{"formula": "Al2Ti", "sg": "Cmmm", "case": "Al-site vacancy (V_Al), site of multiplicity 2 and symmetry mmm, lowest such form found, with the a axis shorter than b", "xc": "r²SCAN + dilute-defect thermodynamics", "remark": "this method missed its lab check on diffusion in compounds; uses lower magnetic states in which it wasn't relaxed", "apparent defect formation energy at 300 °C, stoichiometric composition [eV]": 1.80, "effective defect formation energy E_f,eff from the local Arrhenius slope of concentration at 300 °C, off-stoichiometric with 0.2 at.% excess Al [eV]": 2.19, "effective defect formation energy E_f,eff from the local Arrhenius slope of concentration at 300 °C, off-stoichiometric with 0.2 at.% excess Ti [eV]": 1.41}
{"formula": "TiSi2", "sg": "Cmcm", "case": "Si on Ti's site", "xc": "RPBE + dilute-defect thermodynamics", "remark": "not checked against measurements", "apparent defect formation energy at 300 °C, stoichiometric composition [eV]": 2.32, "effective defect formation energy E_f,eff from the local Arrhenius slope of concentration at 300 °C, off-stoichiometric with 0.2 at.% excess Si [eV]": 1.10, "effective defect formation energy E_f,eff from the local Arrhenius slope of concentration at 300 °C, off-stoichiometric with 0.2 at.% excess Ti [eV]": 4.60}
{"formula": "Ta2Si", "sg": "I4/mcm", "case": "Si-site vacancy (V_Si)", "xc": "r²SCAN + dilute-defect thermodynamics", "remark": "this method missed its lab check on diffusion in compounds", "apparent defect formation energy at 300 °C, stoichiometric composition [eV]": 2.72, "effective defect formation energy E_f,eff from the local Arrhenius slope of concentration at 300 °C, off-stoichiometric with 0.2 at.% excess Si [eV]": 4.53, "effective defect formation energy E_f,eff from the local Arrhenius slope of concentration at 300 °C, off-stoichiometric with 0.2 at.% excess Ta [eV]": 0.29}
{"formula": "Cu2Al3", "sg": "P-3m1", "case": "interstitial Al, in an open site, not as a dumbbell, lowest such form found", "xc": "RPBE + dilute-defect thermodynamics", "remark": "not checked against measurements", "apparent defect formation energy at 300 °C, stoichiometric composition [eV]": 1.16, "effective defect formation energy E_f,eff from the local Arrhenius slope of concentration at 300 °C, off-stoichiometric with 0.2 at.% excess Al [eV]": 1.16, "effective defect formation energy E_f,eff from the local Arrhenius slope of concentration at 300 °C, off-stoichiometric with 0.2 at.% excess Cu [eV]": 1.17}
{"formula": "CaSi2", "sg": "R-3m", "case": "Si-site vacancy (V_Si), 6-fold site of 3m symmetry, lowest-energy relaxed geometry located", "xc": "PBEsol + dilute-defect thermodynamics", "remark": "the same calculation in r2SCAN missed its lab check on diffusion in compounds", "apparent defect formation energy at 300 °C, stoichiometric composition [eV]": 1.08, "effective defect formation energy E_f,eff from the local Arrhenius slope of concentration at 300 °C, off-stoichiometric with 0.2 at.% excess Ca [eV]": 0.00, "effective defect formation energy E_f,eff from the local Arrhenius slope of concentration at 300 °C, off-stoichiometric with 0.2 at.% excess Si [eV]": 1.50}
{"formula": "Ni2Al3", "sg": "P-3m1", "case": "Al vacancy, site of multiplicity 1 and symmetry -3m.", "xc": "r²SCAN + dilute-defect thermodynamics", "remark": "this method missed its lab check on diffusion in compounds", "apparent defect formation energy at 300 °C, stoichiometric composition [eV]": 3.02, "effective defect formation energy E_f,eff from the local Arrhenius slope of concentration at 300 °C, off-stoichiometric with 0.2 at.% excess Al [eV]": 3.25, "effective defect formation energy E_f,eff from the local Arrhenius slope of concentration at 300 °C, off-stoichiometric with 0.2 at.% excess Ni [eV]": 2.64}
{"formula": "Al2Y", "sg": "Fd-3m", "case": "Al antisite on the Y site (Al_Y)", "xc": "r²SCAN + dilute-defect thermodynamics", "remark": "not checked against measurements", "apparent defect formation energy at 300 °C, stoichiometric composition [eV]": 1.78, "effective defect formation energy E_f,eff from the local Arrhenius slope of concentration at 300 °C, off-stoichiometric with 0.2 at.% excess Al [eV]": 0.00, "effective defect formation energy E_f,eff from the local Arrhenius slope of concentration at 300 °C, off-stoichiometric with 0.2 at.% excess Y [eV]": 3.89}
{"formula": "HfAl", "sg": "Cmcm", "case": "interstitial Hf, in an open site, not as a dumbbell, lowest such form found", "xc": "RPBE + dilute-defect thermodynamics", "remark": "not checked against measurements", "apparent defect formation energy at 300 °C, stoichiometric composition [eV]": 4.09, "effective defect formation energy E_f,eff from the local Arrhenius slope of concentration at 300 °C, off-stoichiometric with 0.2 at.% excess Al [eV]": 4.68, "effective defect formation energy E_f,eff from the local Arrhenius slope of concentration at 300 °C, off-stoichiometric with 0.2 at.% excess Hf [eV]": 3.49}